According to ωB97X-D3(BJ), an intermediate of the gas-phase reaction Ru(C2H5)Cp(CO)2 + Si(O)(OSiH3)2 → Ru(OSi(OSiH3)2(CH2CH3))Cp(CO)2 (singlet, in which the incoming O or N is bound to a CO's carbon; second reactant: a molecular model of a silanone, which is an Si=O; surface modeled: silica) has an entropy at 298 K and 1 bar relative to the separated reactants of -209.2 J/(mol K), a C-O distance (additional bond between the two reactants) of 1.40 Å, a C-O Mayer bond order (additional bond between the two reactants) of 0.83 and a total Hirshfeld charge on the first reactant's atoms of 0.07 e.
At the ωB97X-D3(BJ) level, the reactant complex (RC) of the protolysis WBr2F3(g) + HF(g) → WBrF4(g) + HBr(g) (doublet spin state) shows an entropy at 298 K and 1 bar relative to the separated reactants of -136.0 J/(mol K), a total Hirshfeld charge on the first reactant's atoms of -0.15 e and a net spin population on the first reactant's atoms of 0.99.
According to ωB97X-D3(BJ), the product complex of the gas-phase reaction Ti(N(CH3)2)4 + SiH3NHSiH3 → Ti(N(SiH3)2)(N(CH3)2)3 + HN(CH3)2 (singlet; second reactant: a molecular model of an imide bridge; surface modeled: silicon nitride) has an entropy at 298 K and 1 bar relative to the separated reactants of -222.4 J/(mol K) and a total Hirshfeld charge on the first reactant's atoms of 0.23 e.
According to ωB97X-D3(BJ), the reactant complex of the gas-phase abstraction Ru(EtCp)(dmpd) + F → Ru(cyclo[C(CHCH3)CHCHCHCH])(dmpd) + HF (doublet; dmpd: 2,4-dimethylpentadienyl) has an entropy at 298 K and 1 bar relative to the separated reactants of -109.7 J/(mol K), a Ru-F distance (additional bond between the two reactants) of 1.97 Å, a Ru-F Mayer bond order (additional bond between the two reactants) of 0.63, a total Hirshfeld charge on the first reactant's atoms of 0.35 e and a net spin population on the first reactant's atoms of 0.92.
According to ωB97X-D3(BJ), the product complex of the gas-phase protolysis Ni(CH2CHCH2)Cp + CH3CH2OH → Ni(CH2CHCH2)(CH3CH2O) + CpH (singlet state) has an entropy at 298 K and 1 bar relative to the separated reactants of -169.2 J/(mol K) and a total Hirshfeld charge on the first reactant's atoms of 0.26 e.
According to ωB97X-D3(BJ), the reactant complex of the gas-phase insertion Mo((CH3)3CN)2Cl2 + SiF2 → Mo((CH3)3CN)2(SiClF2)Cl (singlet) has an entropy at 298 K and 1 bar relative to the separated reactants of -172.8 J/(mol K), a Mo-F distance (additional bond between the two reactants) of 2.34 Å, a Mo-F Mayer bond order (additional bond between the two reactants) of 0.21 and a total Hirshfeld charge on the first reactant's atoms of 0.14 e.
According to ωB97X-D3(BJ), an intermediate of the gas-phase oxidative addition Ru(Me-amd)2(CO) + CH4 → RuH(Me-amd)2(CH3)(CO) (singlet, with both the old and the new bonds; Me-amd: N,N'-dimethylacetamidinate) has an entropy at 298 K and 1 bar relative to the separated reactants of -128.9 J/(mol K) and a total Hirshfeld charge on the first reactant's atoms of -0.04 e.
At the ωB97X-D3(BJ) level, the prereaction complex for the ligand exchange GaF3(g) + SiCl(CH3)3(g) → GaClF2(g) + SiF(CH3)3(g) (singlet state) shows an entropy at 298 K and 1 bar relative to the separated reactants of -146.4 J/(mol K) and a total Hirshfeld charge on the first reactant's atoms of -0.32 e.
At the ωB97X-D3(BJ) level, the product complex of the gas-phase ligand exchange Co(Me-amd)2 + SiH2Cl2 → Co(Me-amd)Cl + SiH2ClN(C(CH3)(NCH3))(CH3) (quartet; Me-amd: N,N'-dimethylacetamidinate) shows an entropy at 298 K and 1 bar relative to the separated reactants of -176.8 J/(mol K), a total Hirshfeld charge on the first reactant's atoms of 0.25 e and a net spin population on the first reactant's atoms of 2.89.
According to ωB97X-D3(BJ), the complex formed between RhH(PF3)4 and OH prior to the gas-phase abstraction yielding Rh(PF3)4 and H2O (doublet spin state) has an entropy at 298 K and 1 bar relative to the separated reactants of -92.9 J/(mol K), a total Hirshfeld charge on the first reactant's atoms of 0.00 e and a net spin population on the first reactant's atoms of 0.01.
According to ωB97X-D3(BJ), the gas-phase RuCl4 + CH3 abstraction product complex before separation into RuCl3 and CH3Cl (doublet spin state) (remark: a ground state's spin is unsure) has an entropy at 298 K and 1 bar relative to the separated reactants of -120.9 J/(mol K).
According to ωB97X-D3(BJ), the prereaction complex for the ligand exchange VOCl3(g) + AlH(CH3)2(g) → VH(O)Cl2(g) + Al(CH3)2Cl(g) (singlet state) has an entropy at 298 K and 1 bar relative to the separated reactants of -175.0 J/(mol K), a V-Al distance (additional bond between the two reactants) of 2.70 Å, a V-Al Mayer bond order (additional bond between the two reactants) of 0.26, a O-Al distance (additional bond between the two reactants) of 1.91 Å, a O-Al Mayer bond order (additional bond between the two reactants) of 0.56 and a total Hirshfeld charge on the first reactant's atoms of -0.16 e.
At the ωB97X-D3(BJ) level, the reactant complex of the gas-phase ligand exchange NbBr5 + Al(N(CH3)2)3 → Nb(N(CH3)2)Br4 + Al(N(CH3)2)2Br (singlet state) shows an entropy at 298 K and 1 bar relative to the separated reactants of -180.4 J/(mol K), a Nb-H distance (additional bond between the two reactants) of 2.13 Å, a Nb-H Mayer bond order (additional bond between the two reactants) of 0.16 and a total Hirshfeld charge on the first reactant's atoms of 0.08 e.
At the ωB97X-D3(BJ) level, the prereaction complex for the ligand exchange Al(CH3)2Cl(g) + SiH(CH3)3(g) → AlH(CH3)Cl(g) + Si(CH3)4(g) (singlet state) shows an entropy at 298 K and 1 bar relative to the separated reactants of -153.6 J/(mol K), a Al-Si distance (additional bond between the two reactants) of 3.17 Å, a Al-Si Mayer bond order (additional bond between the two reactants) of 0.12 and a total Hirshfeld charge on the first reactant's atoms of -0.17 e.
According to ωB97X-D3(BJ), an intermediate formed en route from IrCl(CO)3 and SiHCl3 to Ir(SiCl3)(CO)3 and HCl in the gas phase (2S+1 = 1, sole reacting bonds present: Ir–Cl (reactant side), Ir–Si (product side)) has an entropy at 298 K and 1 bar relative to the separated reactants of -172.6 J/(mol K), a Ir-H distance (additional bond between the two reactants) of 1.61 Å, a Ir-H Mayer bond order (additional bond between the two reactants) of 0.78, a Cl-Si distance (additional bond between the two reactants) of 4.76 Å, a Cl-Si Mayer bond order (additional bond between the two reactants) of 0.13 and a total Hirshfeld charge on the first reactant's atoms of 0.18 e.